DFT results

Formula, Symmetry, Case, Theory, Result
tetragonal V₂Rh₉Al, P4/mmm, "In_Al defect, 1 of 4 replaced", DFT-r2SCAN, a 3.790 Å; lattice parameter c 11.40 Å; average bond length at the dopant site (12 nearest neighbors) 2.765 Å; change in average atomic volume 0.899 %
monoclinic KZrSe₂F, P2₁/m, "I_Se defect (5-fold site), 1 of 16 replaced", r2SCAN+SOC, substitution energy E_sub 0.44 eV